With HSE06 on r2SCAN+rVV10 geometries, we obtain for sphalerite-structure AlN:(In,Y) with 8.33 at.% In and 8.33 at.% Y relative to all cations (zero pressure, one Al40In4Y4N48 SQS) (remark: not checked against measurements) an energy difference from the wurtzite phase, E − E_wurtzite of 57.2 meV per formula unit.
With HSE06 on r2SCAN+rVV10 geometries, we obtain for sphalerite-structure Al0.67Sc0.33N:(Zn,Si) with 2.08 at.% Zn and 2.08 at.% Si relative to all cations (zero pressure, one Al30Sc16SiZnN48 SQS) (remark: not checked against measurements) an energy difference from the wurtzite phase, E − E_wurtzite of 103.7 meV per formula unit.
With GGA-PBEsol, we obtain for AlN in the NaCl (B1) structure containing 8.33% magnesium and 4.17% vanadium on the metal sites (zero pressure, one Al42Mg4V2N48 SQS) (remark: the same calculation in r2SCAN+rVV10 missed its lab check) an energy difference from the wurtzite phase, E − E_wurtzite of 174.5 meV per formula unit.
With r²SCAN, we obtain for sphalerite-structure AlN:(Mg,Zr) with 12.5 at.% Mg and 12.5 at.% Zr relative to all cations (zero pressure, one Al36Mg6Zr6N48 SQS) (remark: not checked against measurements) an energy difference from the wurtzite phase, E − E_wurtzite of 41.0 meV per formula unit.
Calculations on AlN in the NaCl (B1) structure containing 8.33% beryllium and 8.33% silicon on the metal sites (zero pressure, one Al40Be4Si4N48 SQS) with r²SCAN (remark: the same calculation in r2SCAN+rVV10 missed its lab check) yield an energy difference from the wurtzite phase, E − E_wurtzite of 409.3 meV per formula unit.
Calculations on sphalerite-structure AlN:(Ca,Ge) with 4.17 at.% Ca and 4.17 at.% Ge relative to all cations (zero pressure, one Al44Ca2Ge2N48 SQS) with LDA (remark: not checked against measurements) yield an energy difference from the wurtzite phase, E − E_wurtzite of 58.7 meV per formula unit.
Calculations on layered hexagonal Al0.67Sc0.33N (layers constrained to be planar) co-doped with 4.17% Si on the cation sublattice and 4.17% C on the anion sublattice (zero pressure, one Al30Sc16Si2C2N46 SQS) with LDA (remark: not checked against measurements) yield an energy difference from the wurtzite phase, E − E_wurtzite of 66.0 meV per formula unit.